First-principles data

1. gaseous PdF2, name: palladium difluoride: binary-encounter-Bethe (BEB) theory on Hartree-Fock orbitals with an ωB97M-V threshold (remark: not checked against measurements; Hartree-Fock's electronic state may differ from DFT's; a ground state's spin is unsure) 100 eV total electron ionisation (EI) cross-section 6.10 Å², 200 eV total electron ionisation (EI) cross-section 5.64 Å², 500 eV total electron ionisation (EI) cross-section 3.77 Å², 1000 eV total electron ionisation (EI) cross-section 2.41 Å²
2. gaseous SiFCl2I, name: dichlorofluoroiodosilane: binary-encounter-Bethe (BEB) theory on Hartree-Fock orbitals with an ωB97M-V threshold (remark: not checked against measurements) 100 eV total electron ionisation (EI) cross-section 13.2 Å², 200 eV total electron ionisation (EI) cross-section 10.3 Å², 500 eV total electron ionisation (EI) cross-section 5.94 Å², 1000 eV total electron ionisation (EI) cross-section 3.58 Å²
3. gaseous PtF2, name: platinum difluoride: binary-encounter-Bethe (BEB) theory on Hartree-Fock orbitals with an ωB97M-V threshold (remark: not checked against measurements; Hartree-Fock's electronic state may differ from DFT's) 100 eV total electron ionisation (EI) cross-section 6.41 Å², 200 eV total electron ionisation (EI) cross-section 5.80 Å², 500 eV total electron ionisation (EI) cross-section 3.80 Å², 1000 eV total electron ionisation (EI) cross-section 2.41 Å²
4. gaseous RuOCl3, name: trichlorooxoruthenium: binary-encounter-Bethe (BEB) theory on Hartree-Fock orbitals with an ωB97M-V threshold (remark: not checked against measurements; Hartree-Fock's electronic state may differ from DFT's) 100 eV total electron ionisation (EI) cross-section 13.4 Å², 200 eV total electron ionisation (EI) cross-section 10.9 Å², 500 eV total electron ionisation (EI) cross-section 6.55 Å², 1000 eV total electron ionisation (EI) cross-section 4.00 Å²
5. gaseous ZnCl(OCH2CF3), name: chloro(2,2,2-trifluoroethoxo)zinc: binary-encounter-Bethe (BEB) theory on Hartree-Fock orbitals with an ωB97M-V threshold (remark: not checked against measurements) 100 eV total electron ionisation (EI) cross-section 12.8 Å², 200 eV total electron ionisation (EI) cross-section 11.4 Å², 500 eV total electron ionisation (EI) cross-section 7.50 Å², 1000 eV total electron ionisation (EI) cross-section 4.80 Å²
6. gaseous Zn(SiCl3)Cl, name: chloro(trichlorosilyl)zinc: binary-encounter-Bethe (BEB) theory on Hartree-Fock orbitals with an ωB97M-V threshold (remark: not checked against measurements) 100 eV total electron ionisation (EI) cross-section 16.4 Å², 200 eV total electron ionisation (EI) cross-section 13.0 Å², 500 eV total electron ionisation (EI) cross-section 7.72 Å², 1000 eV total electron ionisation (EI) cross-section 4.75 Å²
7. gaseous GeCl3I, name: trichloroiodogermane: binary-encounter-Bethe (BEB) theory on Hartree-Fock orbitals with an ωB97M-V threshold (remark: not checked against measurements) 100 eV total electron ionisation (EI) cross-section 15.6 Å², 200 eV total electron ionisation (EI) cross-section 11.8 Å², 500 eV total electron ionisation (EI) cross-section 6.64 Å², 1000 eV total electron ionisation (EI) cross-section 3.96 Å²
8. gaseous Mg(OH)2, name: dihydroxomagnesium: binary-encounter-Bethe (BEB) theory on Hartree-Fock orbitals with an ωB97M-V threshold (remark: not checked against measurements) 100 eV total electron ionisation (EI) cross-section 6.37 Å², 200 eV total electron ionisation (EI) cross-section 5.26 Å², 500 eV total electron ionisation (EI) cross-section 3.19 Å², 1000 eV total electron ionisation (EI) cross-section 1.96 Å²
9. gaseous Hhfac, name: hexafluoroacetylacetone (enol): binary-encounter-Bethe (BEB) theory on Hartree-Fock orbitals with an ωB97M-V threshold (remark: not checked against measurements) 100 eV total electron ionisation (EI) cross-section 14.9 Å², 200 eV total electron ionisation (EI) cross-section 13.8 Å², 500 eV total electron ionisation (EI) cross-section 9.10 Å², 1000 eV total electron ionisation (EI) cross-section 5.80 Å²
10. gaseous GaH(OMe)2, name: hydridodimethoxogallium: binary-encounter-Bethe (BEB) theory on Hartree-Fock orbitals with an ωB97M-V threshold (remark: not checked against measurements) 100 eV total electron ionisation (EI) cross-section 11.5 Å², 200 eV total electron ionisation (EI) cross-section 9.72 Å², 500 eV total electron ionisation (EI) cross-section 6.08 Å², 1000 eV total electron ionisation (EI) cross-section 3.82 Å²
11. gaseous InCl3(PH3), name: trichloro(phosphine)indium: binary-encounter-Bethe (BEB) theory on Hartree-Fock orbitals with an ωB97M-V threshold (remark: not checked against measurements) 100 eV total electron ionisation (EI) cross-section 16.4 Å², 200 eV total electron ionisation (EI) cross-section 12.9 Å², 500 eV total electron ionisation (EI) cross-section 7.56 Å², 1000 eV total electron ionisation (EI) cross-section 4.60 Å²
12. gaseous SiCl3(OtBu), name: (tert-butoxy)trichlorosilane: binary-encounter-Bethe (BEB) theory on Hartree-Fock orbitals with an ωB97M-V threshold (remark: not checked against measurements) 100 eV total electron ionisation (EI) cross-section 21.8 Å², 200 eV total electron ionisation (EI) cross-section 17.4 Å², 500 eV total electron ionisation (EI) cross-section 10.2 Å², 1000 eV total electron ionisation (EI) cross-section 6.18 Å²